Computed values

DD-PBE0 on HSE06 geometries gives the (V_Si–V_O) defect complex in quartz (silicon(IV) oxide) (space group P3221) (charge state -1, total spin 1/2, approximate point group C1) a combined contribution of all oxygen atoms to the net spin magnetisation of 0.99 electrons and a combined contribution of all silicon atoms to the net spin magnetisation of 0.01 electrons.
HSE gives a V_Ti center in rutile titanium(IV) oxide (space group P42/mnm) (charge state -1, total spin 1/2, approximate point group C1) (remark: this charge is never the stable one; the state is in doubt) a combined contribution of all oxygen atoms to the net spin magnetisation of 1.00 electrons and a combined contribution of all titanium atoms to the net spin magnetisation of 0.00 electrons.
DD-PBE0 on HSE06 geometries gives the (V_Zn–Si_Zn) defect complex in wurtzite zinc monoxide (charge state +1, total spin 1/2, approximate point group C1) a combined contribution of all oxygen atoms to the net spin magnetisation of 0.98 electrons, a combined contribution of all silicon atoms to the net spin magnetisation of 0.00 electrons and a combined contribution of all zinc atoms to the net spin magnetisation of 0.02 electrons.
PBEsol on HSE06 geometries predicts that a Si_Zr center in monoclinic zirconium(IV) oxide (space group P21/c) (charge state +1, total spin 1/2, approximate point group C1) has a combined contribution of all oxygen atoms to the net spin magnetisation of 1.03 electrons, a combined contribution of all silicon atoms to the net spin magnetisation of 0.00 electrons and a combined contribution of all zirconium atoms to the net spin magnetisation of -0.03 electrons.